{"compound": "single N-for-O substitution in amorphous-phase InGaZnO4", "system": "Fermi level at the conduction band edge, reference states ½N2 and ½O2, oxygen site with original nearest neighbors Ga (1.92 Å) and Zn (1.94, 1.99, 2.06 Å)", "method": "DFT (r2SCAN)", "remark": "a learned potential made the glass; not checked against measurements, and a related check on crystals missed; one site in one model", "formation energy in charge state +1 [eV]": 5.85, "formation energy in charge state -1 [eV]": 3.76}
{"compound": "hydrogen interstitial near the interface between monoclinic HfO2(001) and amorphous SiO2", "system": "1.5 Å into the amorphous SiO2 from interface 1, bonded to 1 O at charge +1, bonded to 1 Si at charge -1, Fermi level at the VBM of monoclinic HfO2, against H2 molecules", "method": "hybrid DFT (HSE06)", "remark": "one site in one model; the H stays a proton, with its electrons on the stack's own atoms; not checked against measurements", "defect formation energy in charge state 0 [eV]": 1.73}
{"compound": "cyclo-C(CH2CH3)CH2CHCHCHCH adsorbed on Ru(10-11)", "method": "r2SCAN+rVV10//rev-vdW-DF2", "remark": "the same calculation in rev-vdW-DF2 missed its lab check", "formation energy (reference species: CH4(g), H2(g)) [eV]": 5.38}
{"compound": "MoO((CH3)3CN)(ads) on Mo(111)", "method": "optB88-vdW//rev-vdW-DF2", "remark": "the same calculation in rev-vdW-DF2 missed its lab check", "formation energy E_f with respect to solid molybdenum and gaseous CH4, NH3, H2O and H2 [eV]": -0.79}
{"compound": "single absorbed water molecule in amorphous Ga2O3 (as H2O or 2 OH)", "system": "at a site beside a void where it rests at charge 0 as two hydroxyls, with O bonded to Ga at 1.89 Å, Ga at 1.92 Å, and O bonded to Ga at 1.93 Å, Ga at 2.14 Å, Fermi level at the conduction band minimum, against water vapour", "method": "HISS", "remark": "a learned potential made the glass; not checked against measurements, and a related check on crystals missed; without dispersion; one site in one model", "formation energy in charge state 0 [eV]": -1.63}
{"compound": "SiHOC(CH3)(CHC(CH3)(O)) adsorbed at the IrSi(011) facet terminated by silicon atoms (cell edges ordered b < a < c)", "method": "r2SCAN+rVV10//rev-vdW-DF2", "remark": "the same calculation in rev-vdW-DF2 missed its lab check", "energy of formation from CH4(g), H2O(g), SiH4(g) and H2(g) [eV]": 1.94}
{"compound": "CCHCH2CC adsorbed on Ir(111)", "method": "r2SCAN+rVV10//rev-vdW-DF2", "remark": "the same calculation in rev-vdW-DF2 missed its lab check", "formation energy (reference species: CH4(g), H2(g)) [eV]": 5.47}
{"compound": "CH3CH2CH2CH2 adsorbed on the ScSi (010) face terminated by scandium and silicon (c axis shortest, b axis longest)", "method": "RPBE//rev-vdW-DF2", "remark": "the same calculation in rev-vdW-DF2 missed its lab check", "formation energy (reference species: CH4(g), H2(g)) [eV]": 2.90}
{"compound": "COOH adsorbed on Si-terminated Mo3Si(110)", "method": "RPBE//rev-vdW-DF2", "remark": "the same calculation in rev-vdW-DF2 missed its lab check", "formation energy E_f with respect to gaseous H2O, CH4 and H2 [eV]": 2.16}
{"compound": "interstitial F in amorphous In-Ga-Zn oxide (In:Ga:Zn = 4:2:3)", "system": "at a site where it rests at charge -1 as a fluoride ion, with F bonded to In at 2.25 Å, In at 2.31 Å, In at 2.46 Å, Fermi level at the conduction band minimum, against ½F2", "method": "HISS", "remark": "a learned potential made the glass; not checked against measurements; one site in one model", "formation energy in charge state -1 [eV]": -3.75}
{"compound": "CH3CC adsorbed on the Ni(111) surface", "method": "RPBE//rev-vdW-DF2", "remark": "the same calculation in rev-vdW-DF2 missed its lab check", "formation energy (reference species: CH4(g), H2(g)) [eV]": 3.98}
{"compound": "adsorbed AlHF on Al/Ir-terminated IrAl(110)", "method": "rev-vdW-DF2", "remark": "this method missed its lab check; a bond is so stretched that an adsorbate may be little more than its pieces", "E_f relative to Al(s) and HF(g) [eV]": -3.60}